Crystal  Space group  System  Method  Remark  Computed minimum direct energy gap [eV]
KScHf2Se6  Amm2, No. 38  -  GGA-PBE  doubtful: the gap is so narrow that the bands may be crossed or inverted  0.851
BaFe2TiO6  R3, No. 146  on the lattice of BaFe2HfO6  GGA-PBE  -  0.967